rock salt AlN with Zn on 8.33% of the cation sites and Hf on 8.33% of the cation sites, stress-free, one quasi-random Al40Zn4Hf4N48 cell by DFT (LDA) (remark: the same calculation in r2SCAN+rVV10 missed its lab check) => energy above the wurtzite phase 191.6 meV per formula unit